scalar-relativistic MP2 run on isolated neutral Na–Zn diatomic system, lowest electronic state found, relative to the separate atoms (remark: not checked against measurements) finished: interaction energy (1.6 Å apart) = 5.980 eV, interaction energy (1.8 Å apart) = 3.343 eV, interaction energy (2 Å apart) = 1.860 eV, interaction energy (2.2 Å apart) = 1.009 eV, interaction energy (2.4 Å apart) = 0.528 eV, interaction energy (2.6 Å apart) = 0.264 eV
HSE06-D3//r2SCAN+rVV10 run on Mo(CO)6 adsorbed on monolayer WSe2 (freestanding), coverage 0.66 per nm², intact (remark: not checked against measurements) finished: adsorption energy (negative if bound) = -0.63 eV
ωB97X-D3(BJ) run on gaseous Si(CF3)4, name: tetrakis(trifluoromethyl)silane finished: Si-C distance (center to ligand) = 1.926 Å, smallest C-Si-C angle = 109 degrees, largest C-Si-C angle = 110 degrees
PW6B95-D3(BJ)//ωB97X-D3(BJ) run on the gas-phase silylation RhCl3 + Si2H6 → Rh(SiH3)Cl2 + SiH3Cl (remark: not checked against measurements; a ground state's spin is unsure) finished: reaction enthalpy at 298 K = -178.0 kJ/mol